We ran LAK on r²SCAN geometries on an O atom (bonded to 4 Zn at 1.88 to 2.06 Å) in low-density a-InGaZnO4 model with ρ = 5.24 g·cm⁻³ (defect-free, quenched sample 5) (remark: such values missed their lab check; a learned potential made the glass) and found that its oxygen-17 quadrupolar coupling C_Q is 1.22 MHz.
We ran PBEsol on HSE06 geometries on the F_{i}-C_{O} associate in m-hafnium(IV) oxide (charge 0, spin 1/2, on the O site with 3 Hf at a mean 2.08 Å, about C1 symmetry, nucleus: O with 4 Hf at 2.11 to 2.26 Å, 2.95 Å from the atom with the most spin) (remark: a lower, rearranged state exists) and found that its a_iso(¹⁷O) is -10.2 MHz, its anisotropic part b of the ¹⁷O hyperfine interaction (A∥ = a_iso + 2b) is -2.69 MHz, its nuclear quadrupole coupling constant of ¹⁷O is -0.88 MHz and its local spin population from Voronoi analysis is 0.024 electrons.
When an extra Ba atom in fluorosilicate glass (SiOF) with 7% F (charge +2, mean over cells) is calculated with HSE06 on r²SCAN geometries (remark: not checked against measurements; the glass is a bond-switching model), the E_m (10 Å, from lowest-energy site) is 1.29 eV.
When an isolated pair of neutral Mn and Pb atoms (lowest electronic state found, relative to the separate atoms) is calculated with scalar-relativistic Hartree-Fock (remark: not checked against measurements; lacks spin-orbit coupling, which matters here), the interatomic potential energy U(r) at r = 1.6 Å is 19.99 eV, the interatomic potential energy U(r) at r = 1.8 Å is 9.327 eV, the interatomic potential energy U(r) at r = 2 Å is 4.065 eV, the interatomic potential energy U(r) at r = 2.2 Å is 1.439 eV and the interatomic potential energy U(r) at r = 2.4 Å is 0.155 eV.
We ran transition-state theory on optB88-vdW//r²SCAN+rVV10 on Mo(CO)6 adsorbed on a full inhibitor layer of benzenethiol (bound by PhSH → C6H5* + S* + ½ H2; 2.0 per nm²), less one molecule per cell, on bare Mo(110) (1.54 nm² cell) (remark: not checked against measurements; the adsorbed molecule has taken so much charge that it has all but reacted; with estimated vibrations) and found that its Arrhenius E_des for intact molecular desorption at 250 °C is 4.38 eV, its 150 °C rate constant for desorption as the intact molecule, as log10(k/s⁻¹) is -31.6, its 250 °C rate constant for desorption as the intact molecule, as log10(k/s⁻¹) is -21.6 and its 350 °C rate constant for desorption as the intact molecule, as log10(k/s⁻¹) is -14.9.
We ran PBEsol on r²SCAN+rVV10 geometries on a free-standing (010) film of 10 cation layers cut from β (C2/m) Ga2O3 (indexed on a 12.2 × 3.0 × 5.8 Å cell, with 3 HF taken up on each face per 69 Å² cell) (remark: not checked against measurements) and found that its surface energy σ (mean of both faces, relative to the crystal and free HF at 0 K) is 0.14 J/m2, its energy relative to the bulk β (C2/m) phase and free HF at 0 K is 31.1 meV per cation and its adsorption energy per HF relative to the bare film (negative if favorable) is -1.751 eV.
When Ag on the Al site at the (101)[010] symmetric tilt grain boundary in θ-CuAl2 (one solute atom per 0.92 nm²) is calculated with PBEsol (remark: not checked against measurements; a lower structure of the clean boundary exists), the segregation energy at the most stable site, relative to a substitutional site in bulk CuAl2 (negative = favorable segregation) is -0.22 eV.
We ran RPBE//rev-vdW-DF2 on the decomposition of surface-bound Al(C2H5)3F to surface-bound Al(C2H5)2F and C2H5 on aluminum-terminated Al3Ti(110) (remark: this method puts whole depositions too far uphill) and found that its ΔE_rxn (species adsorbed separately) is -0.12 eV.